Simulation summary

Within r2SCAN+rVV10, La:Hf0.5Zr0.5O2 in the antipolar Pbca phase, 12.5 cation% La, with compensating V_O on 3.12% of O sites (film constrained in plane to the (111) net of the polar phase, biaxially strained by +2%, own lowest-energy orientation, alloy modeled by one Hf14Zr14La4O62 SQS) is found to have an effective coordination number of La of 7.2, a mean bond length around La of 2.446 Å, an effective coordination number of Hf of 6.5, a mean bond length around Hf of 2.141 Å, an effective coordination number of Zr of 6.4 and a mean bond length around Zr of 2.149 Å.